Computed values

Formula, System, Theory, Remark, Result
the aqueous cleavage of the Ga-N bond of Ga(OH)2(H2O)-NHGa(OH)2(H2O) (a cluster model of GaN) by HF, "3 further explicit waters, etchant at 1 mol/L, a path on which the metal first binds the new group", ωB97M-V/C-PCM//B3LYP-D4, "this method missed its lab check; the metal has fewer neighbors than in many solids, so may react far more easily than its film; the metal may hold too few waters; ωB97M-V's barriers on metals are below measured ones; forms with a further bridge, which can be much lower, were left out", "free energy of activation ΔG_act (25 °C, max. rise from reactants or any prior minimum) 36.1 kJ mol⁻¹; decadic logarithm of the Eyring–Polanyi rate per bond in s⁻¹ at 25 °C with etchant at 1 mol dm⁻³ 6.5"
OH⁻ attack on an In(OH)₂(H₂O)-AsH₂ cluster representing InAs with In–As bond rupture in aqueous medium, "1 M etchant, +3 explicit H2O, hydrolytic cleavage", PBE0-D3(BJ)/SMD//B3LYP-D4, "this method missed its lab check; the metal has fewer neighbors than in many solids, so may react far more easily than its film; the metal may hold too few waters; ωB97M-V's barriers on metals are below measured ones", "free energy of activation ΔG_act (25 °C, max. rise from reactants or any prior minimum) 115.8 kJ mol⁻¹; decadic logarithm of the Eyring–Polanyi rate per bond in s⁻¹ at 25 °C with etchant at 1 mol dm⁻³ -7.5"
OH⁻ attack on a Sc(OH)₂(H₂O)-OSc(OH)₂(H₂O) cluster representing Sc₂O₃ with Sc–O bond rupture in aqueous medium, "1 M etchant, +3 explicit H2O, hydrolytic cleavage", ωB97M-V/C-PCM//B3LYP-D4, "this method missed its lab check; the metal has fewer neighbors than in many solids, so may react far more easily than its film; the metal may hold too few waters; ωB97M-V's barriers on metals are below measured ones; forms with a further bridge, which can be much lower, were left out", "free energy of activation ΔG_act (25 °C, max. rise from reactants or any prior minimum) 52.1 kJ mol⁻¹; decadic logarithm of the Eyring–Polanyi rate per bond in s⁻¹ at 25 °C with etchant at 1 mol dm⁻³ 3.7"
water-induced Si–H scission in Si(OH)₂F-H under aqueous conditions, "alternative associative route rather than the lowest found, in neat water with 3 additional explicit waters", PBE0-D3(BJ)/SMD//B3LYP-D4, this method missed its lab check, "free energy of activation ΔG_act (25 °C, max. rise from reactants or any prior minimum) 83.3 kJ mol⁻¹"
H₂PO₄⁻ attack on a Si(OSiH₃)F₂-OSiH₃ cluster representing SiO₂ with Si–O bond rupture in aqueous medium, "3 extra explicit H2O, [etchant] = 1 M, associative alternative to the lowest pathway found", ωB97M-V/C-PCM//B3LYP-D4, this method missed its lab check, "free energy of activation ΔG_act (25 °C, max. rise from reactants or any prior minimum) 41.8 kJ mol⁻¹"
aqueous cleavage of the Si-Si bond of Si(OSiH3)(SiH3)(OH)-SiH3 (a cluster model of silicon with oxygen) by HF2⁻, "with 3 extra explicit water molecules and 1 M etchant, via an associative route", ωB97M-V/C-PCM//B3LYP-D4, this method missed its lab check, "free energy of activation ΔG_act (25 °C, max. rise from reactants or any prior minimum) 49.8 kJ mol⁻¹; decadic logarithm of the Eyring–Polanyi rate per bond in s⁻¹ at 25 °C with etchant at 1 mol dm⁻³ 4.1"
Si-O bond breaking in silicon oxynitride (modeled by the cluster Si(NH₂)(OH)₂-OSiH₃) by H2O with assistance from H₃PO₄ in aqueous solution, "with 3 extra explicit water molecules and 1 M etchant, via an associative route", r²SCAN-D4/SMD//B3LYP-D4, "this method missed its lab check; probably overstates the barrier, as another protonated group would leave first", "Gibbs free energy barrier at 25 °C (largest rise from the reactants or any preceding minimum, including off-path minima) 59.2 kJ mol⁻¹; decadic logarithm of the Eyring–Polanyi rate per bond in s⁻¹ at 25 °C with etchant at 1 mol dm⁻³ 2.4"
Si–O scission in SiH₃-OH by HF₂⁻(aq), "3 extra explicit H2O, [etchant] = 1 M, associative alternative to the lowest pathway found", PBE0-D3(BJ)/SMD//B3LYP-D4, "this method missed its lab check; rough, as a constrained structure stands in for a saddle", "free energy of activation ΔG_act (25 °C, max. rise from reactants or any prior minimum) 69.3 kJ mol⁻¹"
combined attack of HF(aq) and H₃O⁺(aq) that cleaves the Si–N bond in silicon nitride modeled as the cluster Si(NHSiH₃)₂(NH₂)-NH₂, "with 3 extra waters treated explicitly, 1 mol L⁻¹ preassembled etchant, via an associative path other than the lowest path identified", r²SCAN-D4/SMD//B3LYP-D4, this method missed its lab check; ωB97M-V's Si-N barriers are far below those from measured etch rates, "free energy of activation ΔG_act (25 °C, max. rise from reactants or any prior minimum) 44.5 kJ mol⁻¹"
cleavage of the Si–H bond in the SiGe cluster model Si(GeH₃)F₂-H by aqueous F⁻, "with 3 extra explicit water molecules and 1 M etchant, via an associative route", ωB97M-V/C-PCM//B3LYP-D4, this method missed its lab check, "free energy of activation ΔG_act (25 °C, max. rise from reactants or any prior minimum) 80.0 kJ mol⁻¹; decadic logarithm of the Eyring–Polanyi rate per bond in s⁻¹ at 25 °C with etchant at 1 mol dm⁻³ -1.2"
HF₂⁻ attack on a Ge(SiH₃)F₂-SiH₃ cluster representing SiGe with Ge–Si bond rupture in aqueous medium, "3 extra explicit H2O, [etchant] = 1 M, associative alternative to the lowest pathway found", ωB97M-V/SMD//B3LYP-D4, this method missed its lab check; ωB97M-V's barriers for Ge and SiGe are far above those from measured etch rates, "free energy of activation ΔG_act (25 °C, max. rise from reactants or any prior minimum) 144.6 kJ mol⁻¹"
aqueous acid attack by H₃O⁺ on cluster-modeled low-k organosilicate (Si(CH₃)(OH)₂-OSiH₃) with hydrolytic Si-O bond rupture, "with 3 extra explicit water molecules and 1 M etchant, via an associative route", PBE0-D3(BJ)/SMD//B3LYP-D4, "this method missed its lab check; probably too high, as the hydronium must stay beside the bond", "free energy of activation ΔG_act (25 °C, max. rise from reactants or any prior minimum) 87.5 kJ mol⁻¹; decadic logarithm of the Eyring–Polanyi rate per bond in s⁻¹ at 25 °C with etchant at 1 mol dm⁻³ -2.5"
aqueous oxidation of the Si-Si bond of SiH(OSiH3)(SiH3)-SiH3 (a cluster model of silicon's native oxide) by H2O2, multistep oxidation in 1 M etchant with 3 extra explicit solvent waters, ωB97M-V/SMD//B3LYP-D4, this method missed its lab check, "free energy of activation ΔG_act (25 °C, max. rise from reactants or any prior minimum) 93.6 kJ mol⁻¹; decadic logarithm of the Eyring–Polanyi rate per bond in s⁻¹ at 25 °C with etchant at 1 mol dm⁻³ -3.6; log k2 (Eyring, per bond, k2 in M⁻¹ s⁻¹, 25 °C, infinite dilution) -3.6"
wet-etch step in which aqueous HF₂⁻ breaks the Si-H bond of SiGe (modeled as the cluster Si(GeH₃)F₂-H), "with 3 extra explicit water molecules and 1 M etchant, via an associative route", PBE0-D3(BJ)/SMD//B3LYP-D4, this method missed its lab check, "free energy of activation ΔG_act (25 °C, max. rise from reactants or any prior minimum) 30.6 kJ mol⁻¹; decadic logarithm of the Eyring–Polanyi rate per bond in s⁻¹ at 25 °C with etchant at 1 mol dm⁻³ 7.4"
the aqueous cleavage of the Si-N bond of Si(NH2)2F-NHSiH3 (a cluster model of silicon nitride) by HF, "6 further explicit waters, etchant at 1 mol/L, associative path", ωB97M-V/C-PCM//B3LYP-D4, "this method missed its lab check; probably overstates the barrier, as another protonated group would leave first; ωB97M-V's Si-N barriers are far below those from measured etch rates", "free energy of activation ΔG_act (25 °C, max. rise from reactants or any prior minimum) 57.8 kJ mol⁻¹; decadic logarithm of the Eyring–Polanyi rate per bond in s⁻¹ at 25 °C with etchant at 1 mol dm⁻³ 2.7"
breaking of the silicon-silicon bond in Si(SiH₃)F₂-SiH₃ (a molecular model of silicon) by HF under aqueous conditions, "no further explicit waters, etchant at 1 mol/L, direct path with no adduct", DLPNO-CCSD(T)/CBS//B3LYP-D4 plus ωB97M-V/SMD solvation, this method missed its lab check, "free energy of activation ΔG_act (25 °C, max. rise from reactants or any prior minimum) 180.0 kJ mol⁻¹; decadic logarithm of the Eyring–Polanyi rate per bond in s⁻¹ at 25 °C with etchant at 1 mol dm⁻³ -18.7"